DFT results

With DFT (PBEsol), we obtain for monoclinic CdCuMgPbTe₄ in P2/m a bulk modulus B0 of 43 GPa.
Calculations on rhombohedral BaCaF₂ in R3̄m with PET-MAD-S 1.6 (machine-learned potential) yield a bulk modulus B0 of 41 GPa.
Calculations on trigonal N₃YZr₂ in P3̄m1 with MACE-MPA-0 (machine-learned potential) yield a bulk modulus B0 of 212 GPa.
Calculations on rhombohedral Nb₄Rh in R3̄m with DFT (PBEsol) yield a bulk modulus B0 of 207 GPa.
Calculations on Cd2Hg2S3Se in Amm2 with DFT (PBEsol) yield a bulk modulus B0 of 58 GPa.
Calculations on ScGaWO6 in P-31c with MACE-MPA-0+D3(BJ) (machine-learned potential) yield a bulk modulus B0 of 181 GPa.
With DFT (PBEsol), we obtain for tetragonal AsMgScY₂ in P4/mmm a bulk modulus B0 of 57 GPa.
With DFT (PBEsol), we obtain for tetragonal AgO₄VZn in I4̄ a bulk modulus B0 of 51 GPa.
Calculations on monoclinic CoPdZn₁₀ in C2/m with PET-OMat-S (machine-learned potential) yield a bulk modulus B0 of 97 GPa.
With MACE-MPA-0 (machine-learned potential), we obtain for orthorhombic N₄NbTiW₂ in Pmm2 a bulk modulus B0 of 379 GPa.
With DFT (PBEsol), we obtain for orthorhombic CuMgNi in Imma a bulk modulus B0 of 122 GPa.
Calculations on tetragonal Au₂CrPd in P4/mmm with DFT (PBEsol) yield a bulk modulus B0 of 171 GPa.
With DFT (PBEsol), we obtain for cubic Ba₄O₃ in P4̄3m a bulk modulus B0 of 35 GPa.
Calculations on Ni3CuAl4 in P4/mmm with DFT (PBEsol) yield a bulk modulus B0 of 162 GPa.
Calculations on CuAgAl2Te4 in I-4 with r2SCAN meta-GGA yield a bulk modulus B0 of 52 GPa.
Calculations on tetragonal InPdTiZr in P4mm with MACE-MPA-0 (machine-learned potential) yield a bulk modulus B0 of 106 GPa.